Calculations on rhombohedral Pt3Y2Si [R-3m, no. 166] with DFT-LDA yield a density of states within about 0.2 eV of the Fermi level of 0.390 states/eV per atom.
With DFT (r2SCAN), we obtain for tetragonal IrBa2O4 [I4/mmm, no. 139] (-0.5% uniaxial strain along [110]) a density of states within about 0.2 eV of the Fermi level of 0.501 states/eV per atom, an energy relative to the unstrained cell of 0.210 meV/atom and a uniaxial stress, positive in tension of -0.887 GPa.
With r2SCAN+SOC, we obtain for monoclinic Cd2Ca3As4 [C2/m, no. 12] (on the lattice of Ca3Cd2P4) a density of states within about 0.2 eV of the Fermi level of 0.102 states/eV per atom.
Calculations on tetragonal Ga4Ti2Sc [I4/mmm, no. 139] with AM05 (remark: doubtful: the average over energy may be far from the value at the Fermi level itself, and can even change the other way) yield a density of states within about 0.2 eV of the Fermi level of 0.779 states/eV per atom.